DFT results

formula  symmetry  theory  remark  ΔE_f [eV/atom]
SnAuNi₂  P4/mmm  DFT (PBEsol)  -  -0.15
C₇H₃F₂N  P2₁/m  SevenNet-l3i5+D3(BJ) (machine-learned potential)  -  -0.24
Zr8Co4SnSb3  Cm  DFT (PBEsol)  -  -0.57
Cu2ZnO4  I41/a  rev-vdW-DF2  doubtful: it includes the strain energy of another functional's geometry  -0.85
IrSBr  Pmmn  HSE06+D3(BJ)  doubtful: it includes the strain energy of another functional's geometry  -0.61
Hf3S2Te4  P3m1  LAK  doubtful: it includes the strain energy of another functional's geometry  -1.16
CuAu-ordered In₀.₅Ga₀.₅Sb  -  DFT-LDA  -  -0.12
Co2In  P63/mmc  r2SCAN meta-GGA  -  0.33
Au₅Fe₃  Cmmm  PET-OMat-S (machine-learned potential)  -  0.14
Ni₃CoFe₄B₄  Amm2  r2SCAN meta-GGA  -  -0.23
Pb4ZnSeTe4  R3m  SevenNet-l3i5 (machine-learned potential)  -  -0.33
ScSiNO₂  Imma  SevenNet-l3i5 (machine-learned potential)  -  -2.20